TPSSh gives orthorhombic SrO2 in Pnma a reflectance at 589 nm of 6.565 %, a n(589 nm) of 1.689, an absorption index k at 589 nm of 0.000, a n(193 nm) of 1.848 and an absorption index k at 193 nm of 0.142.
DFT-HSE06 predicts that orthorhombic ordered Au2Sn0.5Ge0.5Sb in Imma (ordered Imma structure with 46% unlike-atom pairs) has a computed band gap E_g of 0.00 eV.